Computed values

Experimentally, Nb (Im-3m) has a C11 of 246 GPa (single crystal, 298 K, adiabatic), a C12 of 134.5 GPa (bcc, single crystal, 300 K, adiabatic) and a C44 of 28.7 GPa (bcc, 298 K).
Q: What does PET-OMat-S (machine-learned potential) give for Nb in Im-3m?
A: The elastic stiffness c11 is 219.5 GPa, the elastic stiffness c12 is 144.9 GPa and the elastic stiffness c44 is -7.57 GPa.

Q: What does PET-OMat-S (machine-learned potential) give for LaScGaN3 in P3m1?
A: The elastic stiffness c11 is 167.2 GPa, the elastic stiffness c12 is 180.6 GPa, the elastic stiffness c13 is 82.67 GPa, the elastic stiffness c33 is 295.5 GPa and the elastic stiffness c44 is 17.84 GPa.

Task: estimate the PET-OMat-S (machine-learned potential) result for Mg<sub>3</sub>V<sub>2</sub>As<sub>3</sub> in R32.
Answer: elastic stiffness c11 79.13 GPa, elastic stiffness c12 66.12 GPa, elastic stiffness c13 32.62 GPa, elastic stiffness c33 102.7 GPa and elastic stiffness c44 32.99 GPa

Task: estimate the PET-OMat-S (machine-learned potential) result for TaNbMo6 in P4/mmm.
Answer: elastic stiffness c11 135.8 GPa, elastic stiffness c12 411.1 GPa, elastic stiffness c13 139.7 GPa, elastic stiffness c33 351.8 GPa and elastic stiffness c44 25.08 GPa

Task: estimate the PET-OMat-S (machine-learned potential) result for CsCl-type NbRu (remark: doubtful: the cell is unstable against strain in DFT).
Answer: elastic stiffness c11 200.8 GPa, elastic stiffness c12 236.7 GPa and elastic stiffness c44 57.11 GPa

Q: What does PET-OMat-S (machine-learned potential) give for MgCuZn<sub>2</sub> in Fm-3m?
A: The elastic stiffness c11 is 74.72 GPa, the elastic stiffness c12 is 76.67 GPa and the elastic stiffness c44 is 52.58 GPa.

Task: estimate the MACE-MPA-0 (machine-learned potential) result for WSiC<sub>2</sub> in P3m1.
Answer: elastic stiffness c11 251.5 GPa, elastic stiffness c12 247.3 GPa, elastic stiffness c13 134.4 GPa, elastic stiffness c33 411.8 GPa and elastic stiffness c44 -1837 GPa

Q: What does PBE give for CsCl-type TiRh (remark: doubtful: the cell is unstable against strain in DFT)?
A: The elastic stiffness c11 is 141.0 GPa, the elastic stiffness c12 is 212.6 GPa and the elastic stiffness c44 is 58.40 GPa.

Task: estimate the PET-OMat-S (machine-learned potential) result for MgRhAs2 in R3m.
Answer: elastic stiffness c11 66.75 GPa, elastic stiffness c12 89.69 GPa, elastic stiffness c13 50.47 GPa, elastic stiffness c33 63.36 GPa and elastic stiffness c44 -12.69 GPa

Task: estimate the revPBE result for nickel in Im-3m (remark: doubtful: the cell is unstable against strain in DFT).
Answer: elastic stiffness c11 131.7 GPa, elastic stiffness c12 200.1 GPa and elastic stiffness c44 146.3 GPa

Q: What does MACE-MPA-0 (machine-learned potential) give for Mo<sub>4</sub>Al<sub>2</sub>CO in P-3m1?
A: The elastic stiffness c11 is 246.9 GPa, the elastic stiffness c12 is 154.2 GPa, the elastic stiffness c13 is 106.2 GPa, the elastic stiffness c33 is 323.3 GPa and the elastic stiffness c44 is 22.85 GPa.

Task: estimate the MACE-MPA-0 (machine-learned potential) result for Ba<sub>2</sub>HfZrAs<sub>4</sub> in P4mm.
Answer: elastic stiffness c11 36.41 GPa, elastic stiffness c12 95.21 GPa, elastic stiffness c13 18.73 GPa, elastic stiffness c33 67.44 GPa and elastic stiffness c44 8.89 GPa